RPBE//rev-vdW-DF2 run on elementary step NHN* + * → NH* + N* on Rh(211) (remark: not checked against measurements) finished: reaction energy (each species adsorbed separately) = -1.03 eV
PBE0-D3(BJ)/SMD//B3LYP-D4 with no outer waters run on the aqueous conversion of [Ti(OH)(H2O)5]³⁺ (octahedral, singlet) to [Ti(OH)(H2O)6]³⁺ (pentagonal bipyramidal, singlet), balanced by liquid water (remark: not checked against measurements) finished: standard Gibbs energy change at 25 °C = 16.9 kJ/mol
HSE06 run on beta-Si3N4 [P63/m], Si on N's site, on the N site with 3 Si neighbours at a mean 1.73 Å, net spin 0 μB at charge +1 and 1 μB at charge 0 (remark: one charge is never the lowest (negative U); such energies were too low in their lab check) finished: vertical emission energy if radiative (electron capture at charge +1) = 0.77 eV, vertical photoionization energy (electron release from charge 0) = 3.43 eV, vertical emission energy if radiative (hole capture at charge 0) = 2.34 eV, vertical photoionization energy (hole release from charge +1) = 5.00 eV
r2SCAN run on Mo self-diffusion along the Σ5 (310)[001] symmetric tilt grain boundary in bcc Mo (remark: this method missed its lab check) finished: migration barrier of the Mo vacancy (along [001]) = 1.25 eV, migration barrier of the Mo vacancy (along [1-30]) = 1.36 eV, migration barrier of the Mo self-interstitial (along [001]) = 0.08 eV, migration barrier of the Mo self-interstitial (along [1-30]) = 1.05 eV